Crystal  Case  Theory  Remark  Migration barrier of the pair of substitutional Re and a vacancy on Mo sites (along [010]) [eV]  Migration barrier of the pair of substitutional Re and a vacancy on Mo sites (along [-100]) [eV]  Migration barrier of the Re interstitial or interstitialcy (along [010]) [eV]  Migration barrier of the Re interstitial or interstitialcy (along [-100]) [eV]
Re diffusion along the coincidence interface of Mo(001) with TiN(001)  8:9 coincidence cell, rotation angle 45°, TiN strained by -0.7% and -0.7%  RPBE  the same calculation in r2SCAN missed its lab check; an idealized interface  2.20  2.20  2.20  2.20